First-principles data

RbGe3TaO9 in P-6c2 / r²SCAN / mean phonon frequency (Rb): 68 cm-1 / mean phonon frequency (Ge): 304 cm-1 / mean phonon frequency (Ta): 179 cm-1 / mean phonon frequency (O): 470 cm-1
Mn-Al compound Mn₃Al₁₀ in P6₃/mmc / r²SCAN / vibrational free energy (50 K): 46 meV/atom / vibrational free energy (100 K): 45 meV/atom / vibrational free energy (200 K): 35 meV/atom / vibrational free energy (298 K): 15 meV/atom / vibrational free energy (600 K): -86 meV/atom / vibrational free energy (1000 K): -278 meV/atom
CaY₄S₇ (calcium yttrium sulfide) in Cm, at 300 K / r²SCAN / lattice thermal conductivity: 1.5 W/(m K) / isotopically pure lattice thermal conductivity: 1.5 W/(m K) / lattice thermal conductivity in 100 nm grains: 1.3 W/(m K) / lattice thermal diffusivity: 0.92 mm²/s / isochoric heat capacity: 1.65 MJ/(m³ K) / heat capacity weighted anharmonic linewidth percent of frequency: 4.4
yttrium ruthenate in Fd3̄m / r²SCAN (remark: without LO-TO splitting) / highest zone-center phonon frequency: 698 cm⁻¹
Rb₃Sc₃ThTe₈ (rubidium scandium thorium telluride) in R3̄m / r2SCAN+rVV10 / nearest neighbours (Sc–Te): 2.96 Å / nearest neighbours (Th–Te): 3.13 Å / nearest neighbours (Rb–Te): 3.61 Å
HgP₂ (mercury phosphide) in Pna2₁ / r²SCAN / non-polar reference's energy above the crystal: 144 meV/atom
Mn2Ga2Se5 in P-3m1, at 300 K / r2SCAN+rVV10 / median speed (heat carriers along the worst direction): 1.4 km/s / median lifetime (heat carriers along the worst direction): 85 ps
ordered Sr₀.₅Ca₀.₅N in C2/m / r²SCAN / vibrational free energy (50 K): 54 meV/atom / vibrational free energy (100 K): 51 meV/atom / vibrational free energy (200 K): 39 meV/atom / vibrational free energy (298 K): 17 meV/atom / vibrational free energy (600 K): -88 meV/atom / vibrational free energy (1000 K): -284 meV/atom
orthorhombic arsenic anhydride / r²SCAN / vibrational free energy (50 K): 84 meV/atom / vibrational free energy (100 K): 83 meV/atom / vibrational free energy (200 K): 76 meV/atom / vibrational free energy (298 K): 64 meV/atom / vibrational free energy (600 K): -8 meV/atom / vibrational free energy (1000 K): -155 meV/atom
CuNbO3 in C2/m, holes / r2SCAN + SOC (remark: The undoped crystal's own electrons and holes change the coefficient by 10 μV/K or more up to 10¹⁹ per cm³ at 900 K, and the second set's often at heavier doping and lower temperature too. Those values, of which some even have their sign reversed, hang on the gap, and on giving electrons and holes the same relaxation time. r2SCAN usually makes a gap too narrow. HSE06 gives these bands a gap of 2.19 eV; The holes are so heavy that they may hop rather than move in bands, which the calculation assumes) / Seebeck coefficient at 300 K (doping 1e+18 per cm³): 808 μV/K / Seebeck coefficient at 300 K (doping 1e+19 per cm³): 610 μV/K / Seebeck coefficient at 300 K (doping 1e+20 per cm³): 411 μV/K / Seebeck coefficient at 300 K (doping 1e+21 per cm³): 212 μV/K
Ba₃Ti₂O₇ (barium titanium oxide) in I4/mmm, holes / HSE06 + SOC / Seebeck coefficient at 600 K (doping 1e+18 per cm³): 850 μV/K / Seebeck coefficient at 600 K (doping 1e+19 per cm³): 652 μV/K / Seebeck coefficient at 600 K (doping 1e+20 per cm³): 453 μV/K / Seebeck coefficient at 600 K (doping 1e+21 per cm³): 256 μV/K
MgHg3S4 in P-43m, holes / r2SCAN + SOC (remark: The undoped crystal's own electrons and holes change the coefficient by 10 μV/K or more up to 10¹⁹ per cm³ at 900 K, and the second set's often at heavier doping and lower temperature too. Those values hang on the gap, and on giving electrons and holes the same relaxation time. r2SCAN usually makes a gap too narrow. HSE06 gives these bands a gap of 1.36 eV) / Seebeck coefficient at 300 K (doping 1e+18 per cm³): 621 μV/K / Seebeck coefficient at 300 K (doping 1e+19 per cm³): 424 μV/K / Seebeck coefficient at 300 K (doping 1e+20 per cm³): 232 μV/K / Seebeck coefficient at 300 K (doping 1e+21 per cm³): 76 μV/K
benitoite-type TlGe₃TaO₉ / r²SCAN / powder d: 0.21 pm/V / largest d with pump and harmonic polarised alike: 0.31 pm/V / Miller ratio: 0.016 pm/V
KReF₈ (potassium rhenium fluoride) in P4/nmm / r²SCAN / computed least direct gap with spin-orbit coupling: 2.24 eV
IrTe₆Br₃ in R3̄c / r2SCAN+rVV10 / mean phonon frequency (Ir): 142 cm-1 / mean phonon frequency (Te): 121 cm-1 / mean phonon frequency (Br): 82 cm-1
AgMg₂GaS₄ (silver magnesium gallium sulfide) in I4̄2m, at 300 K / r²SCAN / median free path (heat carriers): 49 nm / median speed (heat carriers): 2.2 km/s / median lifetime (heat carriers): 23 ps